* an O vacancy holding one H in amorphous Al-Sn-Zn oxide (Al:Sn:Zn = 1:2:4), mean over sites: DD-PBE0 (remark: a learned potential made the glass; not checked against measurements) reaction energy per H of filling the vacancy from H2 gas (negative if favourable) (charge 0 when empty and +1 when filled, Fermi level at the conduction band minimum) 0.18 eV, reaction energy per H of filling the vacancy from H2 gas (negative if favourable) (charge +2 when empty and +1 when filled, Fermi level at the conduction band minimum) -1.09 eV